h-boron nitride in P6_3/mmc, #194, magnesium–carbon complex (Mg_B–C_N), at the measured lattice, charge 0; r2SCAN (remark: such values missed their lab check, which had only other elements); B 1s binding energy shift relative to defect-free bulk in the initial-state approximation (single atom 3.3 Å from the defect centre): 0.69 eV; mean initial-state B 1s binding energy shift of 2 atoms at 3.6 Å from the defect centre, relative to the pristine crystal: 0.69 eV